Computed values

* tetragonal Si₂CGe (space group No. 122), under biaxial strain of -2.25% in the (001) plane: HSE computed bandgap 1.3 eV
* Cd2LaS3 (space group P-3m1): GGA-PBEsol elastic modulus C33 115.7 GPa, elastic modulus C44 30.61 GPa, νH 0.318, polycrystalline longitudinal sound velocity 4.159 km s⁻¹, shear sound speed (polycrystalline) 2.147 km s⁻¹, elastic Debye temperature θD 257.0 K
* triclinic Pb₂Hg₄Se₃S₃ (space group No. 1), under biaxial strain of +3% in the (001) plane: HSE computed bandgap 1.9 eV
* orthorhombic Rb₄Al₃GaSi₂Ge₂ (space group No. 44): PET-MAD-S 1.6 (machine-learned potential) shear sound speed (polycrystalline) 2.761 km s⁻¹, elastic Debye temperature θD 291.7 K
* monoclinic Sc₂Ti₄O₁₁ (space group No. 12): r²SCAN (remark: doubtful) me* 2.10 m_0
* tetragonal Ga₂SSe₂ (space group No. 109): GGA-PBEsol reciprocal of the direction-averaged inverse hole effective mass 0.382 m_0, G_VRH 11.20 GPa, polycrystalline Young's modulus (Hill) 29.54 GPa, elastic modulus C11 72.66 GPa, elastic modulus C12 13.56 GPa, elastic modulus C13 8.75 GPa
* monoclinic In₄AlGaP₂As₄ (space group No. 8), (001)-plane biaxial strain: +1.5%, cell clamped out of plane: PBE0 (remark: doubtful: the k-mesh, or the interpolation on it, may be too coarse) computed bandgap 1.3 eV
* SnCd2SSe2 (space group P3m1): PET-MAD-S 1.6 (machine-learned potential) formation enthalpy -0.6 eV per atom